{"compound": "CaLiAs", "space_group": "P-62m, no. 189", "method": "r2SCAN", "ΔHf [eV atom⁻¹]": -1.23}
{"compound": "LiYb2Cl6", "space_group": "P-31m", "method": "r2SCAN", "mass density [g/cm3]": 4.09, "cohesion energy [eV atom⁻¹]": 3.97, "total DOS at the Fermi energy [per eV per atom]": 1.13}